{"compound": "ZrSnSe3Te", "system": "2D form, constrained to the ZrTiSe3Te lattice", "method": "PBEsol", "average nearest-neighbor distance ⟨dNN⟩ [Å]": 2.661, "geometric thickness (center to center of the outermost atoms) [Å]": 3.632, "avg. NN distance at the Sn site (6 neighbors) [Å]": 2.736}
{"compound": "ScCo3P2", "space_group": "#191", "system": "+3.6% shear deformation between [1-100] and [0001]", "method": "PBE", "average nearest-neighbor distance ⟨dNN⟩ [Å]": 2.325, "shortest center-to-vertex distance in the Sc coordination polyhedron [Å]": 2.892, "first-shell Sc bond distance (max.) [Å]": 3.429}
{"compound": "YH2 (yttrium dihydride)", "space_group": "#225", "system": "constrained to the LaH2 lattice", "method": "r2SCAN", "average nearest-neighbor distance ⟨dNN⟩ [Å]": 2.450, "avg. NN distance at the Y site (8 neighbors) [Å]": 2.450}
{"compound": "HfCo3C2", "space_group": "#191", "system": "constrained to the HfCo3B2 lattice", "method": "PBE", "average nearest-neighbor distance ⟨dNN⟩ [Å]": 2.184, "avg. NN distance at the C site (6 neighbors) [Å]": 2.066}
{"compound": "Fe3Pd4Ni2Si3", "space_group": "#164", "system": "constrained to the Fe3Co4Ni2Si3 lattice", "method": "PBE", "average nearest-neighbor distance ⟨dNN⟩ [Å]": 2.330, "average distance from the Pd site to its first coordination shell [Å]": 2.558}
{"compound": "GeBi2Te4", "space_group": "#166", "system": "biaxially strained by -3% in the (0001) plane, cell otherwise fixed", "method": "rVV10", "average nearest-neighbor distance ⟨dNN⟩ [Å]": 3.045, "shortest center-to-vertex distance in the Te coordination polyhedron [Å]": 3.007, "first-shell Te bond distance (max.) [Å]": 3.273}
{"compound": "Zr2CoCu", "space_group": "#6", "system": "uniaxially strained by +1.5% along [001], zero transverse strain", "method": "PBEsol", "average nearest-neighbor distance ⟨dNN⟩ [Å]": 2.631, "shortest center-to-vertex distance in the Co coordination polyhedron [Å]": 2.589, "first-shell Co bond distance (max.) [Å]": 2.777}
{"compound": "GeBi2Sb2Te7", "space_group": "#156", "system": "biaxially strained by -2.4% in the (0001) plane, cell otherwise fixed", "method": "rev-vdW-DF2", "average nearest-neighbor distance ⟨dNN⟩ [Å]": 3.020, "shortest center-to-vertex distance in the Te coordination polyhedron [Å]": 2.965, "first-shell Te bond distance (max.) [Å]": 3.235}
{"compound": "TaNbO5", "space_group": "P21/m", "system": "+2.25% shear strain between [010] and [100]", "method": "PBE", "average nearest-neighbor distance ⟨dNN⟩ [Å]": 1.882, "shortest center-to-vertex distance in the Ta coordination polyhedron [Å]": 1.844, "first-shell Ta bond distance (max.) [Å]": 2.219}
{"compound": "Ba3Ti2SnO9", "space_group": "#65", "system": "biaxially strained by +2% in the (001) plane, cell otherwise fixed", "method": "PBE", "average nearest-neighbor distance ⟨dNN⟩ [Å]": 2.203, "shortest center-to-vertex distance in the O coordination polyhedron [Å]": 2.018, "first-shell O bond distance (max.) [Å]": 2.153}
{"compound": "gamma′-Cu3Al", "system": "biaxially strained by -3% in the (001) plane, cell otherwise fixed", "method": "r2SCAN", "average nearest-neighbor distance ⟨dNN⟩ [Å]": 2.486, "shortest center-to-vertex distance in the Al coordination polyhedron [Å]": 2.490, "first-shell Al bond distance (max.) [Å]": 2.567}
{"compound": "ordered NiGe0.5Si0.5", "space_group": "#26", "system": "+2.25% shear deformation between [010] and [001]", "method": "PBE", "average nearest-neighbor distance ⟨dNN⟩ [Å]": 2.317, "shortest center-to-vertex distance in the Si coordination polyhedron [Å]": 2.276, "first-shell Si bond distance (max.) [Å]": 2.797}
{"compound": "GeIn2Te4", "system": "2D form", "method": "PBE", "average nearest-neighbor distance ⟨dNN⟩ [Å]": 2.923, "geometric thickness (center to center of the outermost atoms) [Å]": 10.42, "unit-cell parameter a [Å]": 4.272, "avg. NN distance at the In site (6 neighbors) [Å]": 3.045}
{"compound": "Zr3Sc", "space_group": "#221", "system": "+3.38% shear deformation between [110] and [001]", "method": "PBE", "average nearest-neighbor distance ⟨dNN⟩ [Å]": 3.166, "shortest center-to-vertex distance in the Sc coordination polyhedron [Å]": 3.166, "first-shell Sc bond distance (max.) [Å]": 3.242}
{"compound": "ordered Ta0.5Nb0.5C", "space_group": "#166", "system": "biaxially strained by +3.6% in the (0001) plane, cell otherwise fixed", "method": "PBE", "average nearest-neighbor distance ⟨dNN⟩ [Å]": 2.289, "shortest center-to-vertex distance in the Ta coordination polyhedron [Å]": 2.283, "first-shell Ta bond distance (max.) [Å]": 2.283}
{"compound": "HfSeTe", "system": "2D form, strained +6% along both in-plane axes", "method": "PBEsol", "average nearest-neighbor distance ⟨dNN⟩ [Å]": 2.766, "geometric thickness (center to center of the outermost atoms) [Å]": 3.125, "shortest center-to-vertex distance in the Se coordination polyhedron [Å]": 2.693, "first-shell Se bond distance (max.) [Å]": 2.693}
{"compound": "TlP (thallium phosphide)", "system": "2D form", "method": "PBEsol", "average nearest-neighbor distance ⟨dNN⟩ [Å]": 2.712, "geometric thickness (center to center of the outermost atoms) [Å]": 2.563, "unit-cell parameter a [Å]": 4.781, "avg. NN distance at the Tl site (4 neighbors) [Å]": 2.712}
{"compound": "Mo3ReS6Se2", "space_group": "#8", "system": "+4.5% shear deformation between [100] and [010]", "method": "r2SCAN+D3(BJ)", "average nearest-neighbor distance ⟨dNN⟩ [Å]": 2.407, "shortest center-to-vertex distance in the Re coordination polyhedron [Å]": 2.355, "first-shell Re bond distance (max.) [Å]": 2.490}
{"compound": "V2MoReSeS7", "system": "sheet, on the lattice of W2MoReSeS7", "method": "PBEsol", "average nearest-neighbor distance ⟨dNN⟩ [Å]": 2.355, "geometric thickness (center to center of the outermost atoms) [Å]": 3.252, "avg. NN distance at the V site (6 neighbors) [Å]": 2.340}
{"compound": "ZrN (zirconium nitride)", "space_group": "#194", "system": "uniaxially strained by +1.5% along [11-20], zero transverse strain", "method": "LDA", "average nearest-neighbor distance ⟨dNN⟩ [Å]": 2.264, "shortest center-to-vertex distance in the Zr coordination polyhedron [Å]": 2.264, "first-shell Zr bond distance (max.) [Å]": 2.283}
{"compound": "CsBr (cesium bromide)", "space_group": "#225", "system": "constrained to the CsCl lattice", "method": "PBEsol", "average nearest-neighbor distance ⟨dNN⟩ [Å]": 3.444, "avg. NN distance at the Br site (6 neighbors) [Å]": 3.444}
{"compound": "ordered Sn0.1Si0.4Ge0.5", "space_group": "#119", "system": "biaxially strained by +3% in the (001) plane, cell otherwise fixed", "method": "PBE", "average nearest-neighbor distance ⟨dNN⟩ [Å]": 2.508, "shortest center-to-vertex distance in the Sn coordination polyhedron [Å]": 2.659, "first-shell Sn bond distance (max.) [Å]": 2.659}
{"compound": "Co3Cu", "space_group": "I4/mmm", "system": "+1.6% biaxial strain in the (110) plane, other dimensions held", "method": "PBEsol", "average nearest-neighbor distance ⟨dNN⟩ [Å]": 2.478, "shortest center-to-vertex distance in the Co coordination polyhedron [Å]": 2.478, "first-shell Co bond distance (max.) [Å]": 2.518}
{"compound": "TiB (titanium monoboride)", "space_group": "#62", "system": "+6.75% shear deformation between [001] and [010]", "method": "PBEsol", "average nearest-neighbor distance ⟨dNN⟩ [Å]": 2.028, "shortest center-to-vertex distance in the B coordination polyhedron [Å]": 1.769, "first-shell B bond distance (max.) [Å]": 1.846}